DFT results

formation of the MoCl₅⁺/NCO⁻ ion pair in electron collisions with free MoCl₅(NCO) molecules
functional: PBE0-D3(BJ)//ωB97X-D3(BJ)
remark: not checked against measurements
thermochemical threshold at 0 K: 7.42 eV

the gas-phase dissociative ionization e⁻ + CoCp(C2H4)2 → Co(C2H4)2 + Cp⁺ + 2 e⁻
functional: PBE0-D3(BJ)//ωB97X-D3(BJ)
remark: not checked against measurements; the double hybrid and the other functionals disagree
thermochemical threshold at 0 K: 10.89 eV

electron-impact ion-pair formation from gas-phase Ni(CO)₂(OH₂) producing Ni(CO)(OH₂)⁻ and CO⁺
functional: r2SCAN-D4//ωB97X-D3(BJ)
remark: not checked against measurements
thermochemical threshold at 0 K: 15.05 eV

the gas-phase dissociative electron attachment e⁻ + GeH(CF3) → Ge(CF3) + H⁻
functional: CCSD(T)//ωB97X-D3(BJ)
remark: not checked against measurements
thermochemical threshold at 0 K: 2.22 eV

dissociative ionization of gaseous CF₂I₂ into CFI₂ + F⁺ + 2 e⁻ by electron impact
functional: PBE0-D3(BJ)//ωB97X-D3(BJ)
thermochemical threshold at 0 K: 22.01 eV

the gas-phase dissociative electron attachment e⁻ + As2 → As⁻ + As, parent molecule: diarsenic
functional: CCSD(T)//ωB97X-D3(BJ)
remark: not checked against measurements
thermochemical threshold at 0 K: 2.95 eV

MoI₂⁺ + O + 2e⁻ channel in electron ionization of gaseous MoOI₂
functional: ωB97M-V//ωB97X-D3(BJ)
remark: not checked against measurements
thermochemical threshold at 0 K: 14.75 eV

gas-phase ion-pair formation e⁻ + Pd(allyl)2 → Pd(allyl)⁺ + allyl⁻ + e⁻
functional: PBE0-D3(BJ)//ωB97X-D3(BJ)
remark: not checked against measurements
thermochemical threshold at 0 K: 8.87 eV

the gas-phase ion-pair formation e⁻ + BH(OtBu) → B(OtBu)⁺ (as loosely held pieces) + H⁻ + e⁻
functional: CCSD(T)//ωB97X-D3(BJ)
remark: not checked against measurements
thermochemical threshold at 0 K: 9.82 eV

loss of Br⁻ from MnBr(CO)₃ on gas-phase electron attachment to leave neutral Mn(CO)₃
functional: B2GP-PLYP-D3(BJ)//ωB97X-D3(BJ)
remark: not checked against measurements; the double hybrid and the other functionals disagree; spin-contaminated
thermochemical threshold at 0 K: 1.15 eV

HfCl₂⁻ formation by electron attachment to gas-phase HfOCl₂ with loss of a neutral oxygen atom
functional: r2SCAN-D4//ωB97X-D3(BJ)
remark: not checked against measurements
thermochemical threshold at 0 K: 6.21 eV

the gas-phase dissociative electron attachment e⁻ + CHF2OCH3 → CH3OCHF + F⁻, parent molecule: difluoromethyl methyl ether
functional: PBE0-D3(BJ)//ωB97X-D3(BJ)
remark: not checked against measurements
thermochemical threshold at 0 K: 1.94 eV